Calculated properties

* rhombohedral CuF3 (copper(III) fluoride) [R-3c], biaxial ε∥ = -1.2%, (10-10) plane: LAK calculated VBM–CBM gap 0.00 eV
* cubic GaAl3As4 [P-43m]: SCAN+rVV10 calculated VBM–CBM gap 1.39 eV; vs measured: Ga0.25Al0.75As (alloy, F-43m): band gap 2.0 eV (300 K, indirect, Schottky barrier photoresponse)